NiSbAs in Pmn2$_{1}$
functional: DFT (r2SCAN)
density: 7.60 g/cm³
energy above competing phases: 11 meV/atom
cohesive energy: 3.58 eV/atom
states at Fermi level: 0.43 per eV per atom

Cu$_{2}$ZnSiTeS$_{3}$ in P1
functional: r2SCAN+rVV10
density: 4.70 g/cm³
energy above competing phases: 46 meV/atom
cohesive energy: 3.82 eV/atom

orthorhombic Sb$_{2}$O$_{3}$ in Pccn
functional: DFT (r2SCAN)
density: 5.66 g/cm³
energy above competing phases: -55 meV/atom
cohesive energy: 4.13 eV/atom
expt.: density = 5.67 g/cm³ (orthorhombic (valentinite), 298 K); Sb2O3 (phase not stated): cohesive energy = 4.0547 eV per atom (0 K)

Rb$_{2}$KMg$_{3}$H$_{9}$ in P6$_{3}$/mmc
functional: DFT (r2SCAN)
density: 2.32 g/cm³
energy above competing phases: 5 meV/atom
cohesive energy: 2.24 eV/atom

Sb2Se2S in Pnma
functional: r2SCAN+rVV10
density: 5.30 g/cm³
energy above competing phases: 0 meV/atom
cohesive energy: 3.11 eV/atom

S in R-3
functional: r2SCAN+rVV10
density: 2.31 g/cm³
energy above competing phases: 39 meV/atom
cohesive energy: 3.01 eV/atom
expt.: density = 2.14 g/cm³ (epsilon rhombohedral (S6 rings)); S (Fddd): cohesive energy = 2.85 eV per atom (experimental)

PrUN$_{2}$ in R-3m
functional: DFT (r2SCAN)
density: 10.56 g/cm³
energy above competing phases: -4 meV/atom
states at Fermi level: 0.45 per eV per atom

CuNbO$_{3}$ in C2/m
functional: r2SCAN+U
density: 4.94 g/cm³
energy above competing phases: 23 meV/atom

Fe4Co in I4/mmm
functional: DFT (r2SCAN)
density: 8.12 g/cm³
energy above competing phases: -6 meV/atom
cohesive energy: 4.79 eV/atom
states at Fermi level: 0.41 per eV per atom

Sc6CoGe2 in P-62m
functional: DFT (r2SCAN)
density: 4.38 g/cm³
cohesive energy: 4.63 eV/atom
states at Fermi level: 0.797 per eV per atom

tetragonal LaPt$_{2}$Ge$_{2}$, spin polarization neglected
functional: DFT (r2SCAN)
density: 11.50 g/cm³
cohesive energy: 5.64 eV/atom
states at Fermi level: 0.53 per eV per atom

Ca$_{2}$Ni$_{5}$Cu$_{12}$ in R-3m
functional: DFT (r2SCAN)
density: 7.59 g/cm³
energy above competing phases: 14 meV/atom
cohesive energy: 3.96 eV/atom
states at Fermi level: 0.43 per eV per atom